Relaxed structures from a DFT study of Ge on Ga's site near the interface of amorphous Al2O3 on amorphous InGa3Zn2O8

They can include metastable forms and reference structures, such as a clean host or a free molecule. Learned potentials proposed many of the starting structures, and made any amorphous part.

A periodic cell (Al104Ga59GeIn20O316Zn40, charge -1), relaxed in HSE06:
540
Lattice="11 11 0 -11 11 0 0 0 25.3497" pbc="T T T"
Ga -2.627 3.933 0.221
O -3.137 9.355 0.222
O 7.87 9.362 0.222
Ga -2.63 14.932 0.22
O 0.267 9.902 0.271
O 0.285 20.899 0.277
In 2.532 3.883 0.388
In 2.525 14.91 0.399
O -5.382 7.192 0.721
O 5.643 7.186 0.739
Zn -3.479 11.294 0.686
Zn 7.548 11.311 0.694
Zn -7.396 11.671 0.671
Zn 3.579 11.703 0.662
Ga -1.422 9.08 0.927
Ga -5.457 16.233 0.921
Ga -1.415 20.08 0.923
Ga 3.406 7.319 0.968
Ga 5.542 16.241 0.956
Ga 3.444 18.337 0.991
O -2.065 5.491 1.148
O 3.686 5.46 1.097
O -2.053 16.485 1.143
O 3.685 16.47 1.124
In -0.038 6.187 1.228
O 1.495 7.715 1.168
O -5.216 14.167 1.186
O 5.784 14.191 1.2
In -0.028 17.19 1.231
O 1.514 18.714 1.18
O -2.018 2.857 1.599
O -2.024 13.854 1.598
Zn -0.076 13.884 1.649
O 0.342 0.994 1.74
Zn -0.069 2.881 1.656
O 3.262 10.142 1.725
O 0.329 11.995 1.726
O -8.03 13.298 1.666
O 2.96 13.32 1.668
O -7.725 10.128 1.763
Zn -9.567 9.691 1.896
Zn 1.426 9.699 1.88
O -2.032 10.536 2.143
O 8.983 10.54 2.134
O -4.736 11.328 2.179
O 6.291 11.361 2.179
O 0.721 4.49 2.343
O -1.132 7.794 2.33
O 0.739 15.486 2.33
O -1.129 18.794 2.323
Ga -4.963 13.075 2.6
Ga 6.04 13.099 2.614
O 3.918 7.827 2.707
O -5.021 5.517 2.795
Zn -2.704 6.406 2.779
O -7.074 7.82 2.762
O -5.01 16.489 2.757
Zn -2.698 17.397 2.775
O -3.757 7.994 3.127
O 7.25 7.995 3.09
Ga -0.721 11.386 3.123
Ga 10.282 11.386 3.135
Ga 5.607 7.28 3.228
Zn -2.313 3.658 3.288
Ga -5.395 7.291 3.338
Zn -2.334 14.644 3.287
Ga 3.834 9.901 3.429
Ga -8.188 13 3.446
Ga -7.166 9.879 3.477
In -3.727 10.004 3.474
In 7.288 10.003 3.453
Ga 2.815 13.038 3.453
O 0.363 9.842 3.583
O 0.36 20.837 3.597
O -6.356 13.509 3.844
O 0.956 6.744 3.899
O -3.728 13.399 3.93
O 7.269 13.444 3.945
O 4.646 13.546 3.856
Zn -6.23 15.546 3.864
Zn 4.768 15.581 3.92
O 0.942 17.738 3.881
Ga -0.292 8.083 3.964
Ga -0.306 19.077 3.964
Ga 1.262 4.833 4.069
O 2.848 11.375 4.121
Ga 1.245 15.83 4.068
O -8.165 11.349 4.156
O -1.016 1.839 4.279
O -2.316 5.229 4.312
Zn 2.826 7.142 4.27
O 5.412 9.789 4.345
O -1.011 12.821 4.287
O -2.324 16.214 4.307
Zn 2.794 18.137 4.301
O -5.594 9.748 4.401
O 1.751 2.954 4.553
O 3.105 5.204 4.613
O 1.74 13.969 4.567
O 3.087 16.213 4.659
O 8.614 10.673 4.939
O -8.058 8.914 5.031
O 2.956 8.937 4.969
O -2.397 10.649 4.964
O 5.112 7.229 5.06
Zn -9.43 10.318 5.143
Zn 1.593 10.341 5.106
O -5.882 7.209 5.163
Ga -2.707 12.491 5.223
Ga 8.284 12.51 5.22
O -0.967 8.016 5.641
Ga -5.533 13.425 5.552
Ga 5.466 13.449 5.565
O -5.103 15.226 5.581
O 5.894 15.259 5.631
O -1.01 18.999 5.626
O 0.523 4.691 5.811
O 0.495 15.71 5.804
Zn -0.322 2.91 5.855
Ga 4.634 8.878 5.901
Zn -0.332 13.926 5.863
Ga -6.407 8.835 5.987
O -4.371 12.135 6.126
O 6.634 12.164 6.138
In -3.204 4.97 6.217
In -3.213 15.959 6.214
Zn 4.808 5.852 6.309
Zn 4.789 16.854 6.441
O -2.261 2.852 6.503
In 2.424 3.801 6.489
O -2.265 13.833 6.502
In 2.409 14.883 6.511
Zn -0.256 6.322 6.589
Zn -0.294 17.325 6.609
In -1.909 9.551 6.716
In 9.089 9.563 6.693
O 0.572 10.297 6.69
O -6.965 13.396 6.726
O 4.02 13.468 6.722
O 0.518 21.261 6.71
O 4.538 10.483 6.928
O -6.471 10.42 7.008
O 7.062 9.161 7.174
O -3.922 9.152 7.26
O 0.928 2.43 7.413
Ga -4.701 10.8 7.397
Ga 6.3 10.816 7.42
O 0.923 13.505 7.448
O -1.818 5.71 7.47
O 1.319 7.068 7.481
O -1.838 16.684 7.49
O 1.277 18.061 7.502
O 3.639 5.048 7.626
O -4.703 17.014 7.569
O -4.709 6.005 7.675
O 4.223 8.083 7.656
Zn 1.45 11.634 7.742
O 3.578 16.103 7.735
O -6.802 8.032 7.803
Ga 0.844 8.761 7.781
Zn -9.547 11.557 7.799
Ga 0.784 19.737 7.832
O -2.167 11.245 8.094
O 8.767 11.238 8.089
Ga -6.578 12.898 8.447
Ga 4.406 12.945 8.431
O -0.892 8.847 8.483
In -2.982 13.211 8.5
In 8.009 13.225 8.492
O -0.972 19.835 8.503
Zn 2.935 6.714 8.552
Ga 3.845 9.802 8.573
In 6.158 7.814 8.7
Ga -7.162 9.766 8.683
O -4.896 12.149 8.712
O 6.087 12.202 8.706
Zn 2.831 17.692 8.713
In -4.832 7.808 8.817
O 3.114 11.746 8.83
O -9 9.525 8.912
O 2.049 9.502 8.899
O -7.87 11.715 8.896
Ga -5.615 15.829 8.856
O -3.938 14.992 9.002
Ga 5.456 15.834 8.983
O -3.878 4.003 9.099
Ga 0.323 2.725 9.179
Ga 0.338 13.759 9.224
Zn -2.199 5.143 9.263
Zn -2.283 16.136 9.281
O -1.383 3.206 9.527
O 5.484 9.734 9.512
O -1.386 14.216 9.553
O -6.56 14.296 9.632
O 4.455 14.316 9.643
O 0.212 0.847 9.653
O 4.707 6.36 9.728
O -5.539 9.68 9.651
O 0.238 11.879 9.675
O 1.568 3.928 9.766
Ga -1.422 10.937 9.8
Ga 9.544 10.924 9.782
Ga -1.477 7.892 9.942
O 1.576 14.965 9.859
O -6.134 6.298 9.993
O -3.188 7.248 9.977
O -3.326 18.256 10.015
Ga -1.608 18.893 9.97
O -0.827 6.241 10.333
Zn 1.922 11.072 10.32
O -0.948 17.243 10.322
Zn -9.118 11.042 10.385
Zn -4.721 11.236 10.579
Zn 6.258 11.254 10.555
O -2.796 12.006 10.57
O 8.194 12.014 10.576
O 2.229 6.954 10.705
O 2.096 17.89 10.653
Ga 3.004 3.284 10.789
Ga 3.061 14.377 10.84
O -1.22 9.469 10.999
O -1.278 20.472 10.996
In 0.832 5.396 11.196
In 0.672 16.401 11.201
O 2.973 9.855 11.316
O -8.06 9.788 11.354
Ga 4.061 6.389 11.489
O -8.611 12.706 11.514
O 2.451 12.759 11.502
In -1.853 2.587 11.688
In -1.843 13.578 11.708
Zn -3.186 6.302 11.787
Zn -3.497 17.281 11.847
Ga 4.416 17.373 11.79
Ga 2.159 19.267 11.913
O -0.023 3.559 11.995
O 3.248 4.661 11.96
Ga 2.176 8.389 11.966
O -5.684 12 12.087
O 5.345 12 12.102
O -0.004 14.517 12.07
O 3.579 15.661 12.066
O -2.793 4.45 12.178
O -2.773 15.442 12.163
O 5.666 6.021 12.299
O -4.941 6.934 12.43
Zn -7.331 11.132 12.549
Zn 3.67 11.198 12.516
O -0.686 1.106 12.841
O -0.676 12.024 12.803
Ga 1.082 12.536 12.789
Ga 1.094 1.556 12.875
Ga -1.154 9.109 12.865
O -2.74 18.985 12.911
Ga -1.232 20.09 12.855
O 3.477 7.524 12.954
O -2.511 7.85 12.98
O 0.617 8.347 13.021
O 3.472 18.476 12.998
O 0.566 19.302 12.973
Ge 6.484 8.73 13.186
O 0.602 5.671 13.293
Zn -6.315 15.64 13.301
O 0.64 16.634 13.298
O 1.991 11.06 13.517
Ga 6.255 12.745 13.492
Ga -4.779 12.762 13.461
Ga -4.263 8.253 13.573
O -9.013 11.073 13.56
O -2.923 13.005 13.614
Al 0.071 4.071 13.713
O 8.082 13.115 13.68
O 6.023 14.591 13.702
O -4.427 10.045 13.832
O -4.887 14.551 13.809
Al 0.159 15.041 13.838
Zn 4.182 15.116 13.789
Al -3.172 4.066 13.868
O 6.809 10.372 13.928
Al -3.121 15.069 13.853
O 1.388 13.782 14.046
O 1.283 2.867 14.102
Al 0.75 7.061 14.299
Al 0.688 18.055 14.273
O 9.738 10.046 14.42
O -1.276 10.019 14.456
O -1.439 4.073 14.623
Ga -1.537 11.929 14.584
Ga 9.485 11.97 14.625
O -1.444 14.959 14.597
Al 3.82 7.505 14.749
O -3.498 5.597 14.823
Al -7.265 7.505 14.845
O -3.458 16.608 14.782
O 4.272 5.696 14.971
O 5.787 7.681 15.046
O 4.22 16.715 15.021
O -5.205 7.623 15.123
O -7.609 9.305 15.116
O 3.409 9.302 15.091
O 2.168 6.789 15.248
Al -8.966 10.487 15.196
Al 2.057 10.482 15.153
O -5.476 12.329 15.161
O 5.582 12.423 15.245
O -0.623 7.294 15.345
O 2.084 17.804 15.267
O -0.695 18.302 15.293
Al -4.506 10.837 15.38
Al 6.583 10.974 15.533
O 3.328 14.446 15.531
O 3.261 3.428 15.628
Al -5.073 16.844 15.599
Al -5.113 5.818 15.661
Al -2.183 6.49 15.722
Al 2.661 5.117 15.849
Al 1.517 13.509 15.823
Al -2.259 17.542 15.773
O -0.429 1.927 15.92
Al 1.563 2.571 15.87
O -2.901 11.357 15.944
O -0.411 12.892 15.895
O 0.847 15.289 15.876
Al 2.548 16.133 15.855
Al -1.032 20.027 15.908
Al -1.001 8.999 15.959
O 0.729 9.667 16.041
O -2.682 8.212 16.099
O 8.207 11.393 16.054
O -8.684 11.968 16.077
O 2.355 11.962 16.055
Al -6.194 13.75 16.14
O -2.681 19.277 16.137
O 0.69 20.666 16.067
O 0.864 4.306 16.154
Al 4.832 13.752 16.224
Al -1.066 3.607 16.409
Al -1.114 14.568 16.381
O 5.771 9.841 16.548
O -5.137 15.171 16.492
O 5.856 15.174 16.53
O -5.228 9.787 16.566
Al 6.62 8.25 16.698
Al 4.116 9.355 16.723
Al -4.341 8.22 16.765
Al -6.898 9.349 16.759
O -1.93 16.189 16.923
O -2.823 2.923 16.981
O -1.931 5.219 16.954
O -6.924 7.631 17.002
O -2.817 13.878 16.957
O 4.172 7.663 17.055
O -4.185 17.415 17.127
O -4.251 6.398 17.206
Al -3.606 15.425 17.34
Al -3.597 4.466 17.373
Al -2.93 12.221 17.485
O 2.728 5.348 17.608
O 2.98 10.208 17.646
Al 8.122 12.291 17.569
O 2.64 16.305 17.602
O -8.054 10.203 17.651
O -6.571 12.951 17.652
O 4.389 12.989 17.709
O 1.649 2.551 17.843
Al 1.23 9.636 17.768
O 1.642 13.577 17.771
Al 1.187 20.641 17.805
Al -8.21 12.047 17.921
Al 2.785 12.037 17.922
O -0.708 9.133 18.102
Al 2.923 17.972 18.149
O -0.593 3.489 18.244
Al 1.278 4.381 18.197
Al 2.979 7 18.154
O 1.51 7.978 18.239
O -0.568 14.489 18.198
O 1.483 18.968 18.246
O -0.702 20.144 18.183
O -4.348 11.623 18.344
O 6.647 11.66 18.333
Al 1.272 15.345 18.344
O 6.922 8.559 18.447
O -4.044 8.55 18.491
O -1.526 11.833 18.489
Al 0.034 12.816 18.523
Al 0.056 1.843 18.587
O 0.226 5.764 18.589
O -10.012 11.22 18.631
O 1.009 11.225 18.579
O 9.48 11.876 18.595
O 0.218 16.75 18.615
Al -1.446 16.083 18.942
Al -3.655 17.869 18.902
Al -1.415 5.081 18.965
Al -3.637 6.848 18.957
Al -0.137 7.455 18.96
Al -0.162 18.464 18.969
O -3.391 4.816 19.102
O -1.895 6.889 19.115
O -3.398 15.799 19.061
O -1.913 17.883 19.073
Al -5.753 12.569 19.196
Al 5.234 12.578 19.234
Al -1.434 10.263 19.339
Al -4.516 10.078 19.4
Al 6.486 10.087 19.363
Al 9.568 10.279 19.386
O -6.179 9.371 19.649
O 4.846 9.381 19.679
O -7.479 11.947 19.664
O 3.498 11.939 19.686
O 3.566 6.839 19.795
O 3.561 17.8 19.766
O 1.97 4.288 20.038
O -4.936 6.464 20.113
O 6.067 6.461 20.071
O -4.934 13.93 20.125
O 6.063 13.939 20.143
O 1.984 15.253 20.067
O -2.923 10.097 20.229
O 8.054 10.07 20.231
O 0.582 12.91 20.239
O 0.582 1.905 20.305
Al -9.925 11.161 20.511
Al 1.097 11.164 20.467
Al -4.751 15.721 20.501
Al 6.25 15.723 20.528
Al 5.016 7.848 20.641
Al -5.998 7.851 20.633
O -8.8 9.755 20.611
O 2.206 9.752 20.596
O -5.17 11.482 20.627
O 5.835 11.494 20.63
O -1.114 4.718 20.691
O 0.298 7.512 20.68
Al -7.125 10.489 20.667
Al 3.877 10.475 20.687
O -1.135 15.719 20.671
O 0.272 18.514 20.69
Al 3.034 5.508 20.794
O -0.448 10.336 20.764
Al 3.037 16.505 20.816
O -0.472 21.343 20.823
Al 1.425 3.083 21.22
Al 1.404 14.043 21.24
O 4.466 4.62 21.382
O 4.462 15.617 21.397
Al 0.157 5.838 21.529
Al 1.837 8.155 21.528
Al -4.331 12.844 21.467
Al 6.672 12.848 21.486
Al 0.13 16.84 21.52
Al 1.817 19.157 21.537
O -4.661 8.625 21.605
O 6.35 8.567 21.653
O 1.913 6.267 21.926
O -7.317 8.19 21.883
O 3.696 8.227 21.892
Al -3.288 9.586 21.886
Al 7.701 9.569 21.896
O 1.888 17.253 21.916
O -3.718 4.89 22.04
O -2.656 13.356 21.974
O 8.345 13.357 21.988
O -3.725 15.892 22.023
Al -2.039 15.226 22.141
Al -2.029 4.235 22.151
O -8.216 13.458 22.242
O -9.891 11.387 22.311
O 1.108 11.417 22.263
O 2.778 13.462 22.256
O 0.535 4.01 22.396
O 0.496 14.984 22.384
O -6.987 10.94 22.476
O 4.016 10.947 22.487
Al -0.271 10.186 22.576
Al -6.77 14.399 22.642
Al -0.279 21.177 22.619
O -1.801 9.065 22.709
Al 4.225 14.4 22.659
O -1.812 20.06 22.733
O -1.109 6.048 22.769
O -5.282 13.461 22.837
O 5.716 13.47 22.85
O -1.121 17.037 22.769
O -3.789 11.098 22.858
O 7.203 11.096 22.864
O 0.912 8.841 23.034
Al -8.417 11.837 23.043
Al 2.576 11.834 23.036
O 0.906 19.818 23.048
Al -4.341 5.774 23.447
O -5.907 6.407 23.447
Al -4.343 16.777 23.435
O 5.089 6.407 23.467
Al -1.665 7.485 23.537
Al -6.704 7.922 23.482
Al 4.302 7.93 23.485
Al -5.524 10.808 23.502
Al 5.473 10.814 23.527
Al -2.472 12.361 23.455
Al 8.526 12.356 23.464
Al -1.665 18.476 23.548
O -1.664 3.793 23.944
O -0.964 11.485 23.858
O 10.028 11.481 23.891
O -1.679 14.784 23.939
O -3.335 7.119 24.026
O -3.333 18.109 24.039
Al 0.101 3.981 24.06
O -5.536 9.152 24.141
Al 0.086 14.979 24.057
O 5.461 9.158 24.165
O -6.885 14.481 24.405
O 4.11 14.494 24.418
O -8.029 8.033 24.643
O 2.96 8.031 24.631
O -8.833 11.571 24.7
O 2.146 11.566 24.685
O -4.301 4.591 24.833
Al 1.122 8.4 24.772
Al -5.228 13.587 24.754
Al 5.769 13.603 24.768
O -4.301 15.582 24.819
Al 1.136 19.391 24.785
O -5.817 11.857 24.89
O 5.172 11.877 24.901
O -3.411 12.905 24.862
O 7.588 12.918 24.865
O 0.977 5.156 25.017
O -0.662 7.712 24.985
O 0.97 16.16 25.002
O -0.654 18.707 24.991
O 0.57 2.603 25.067
Al -4.348 8.19 25.051
Al 6.66 8.19 25.059
O 0.555 13.605 25.062
Al 0.453 0.758 25.22
Al 0.435 11.761 25.208
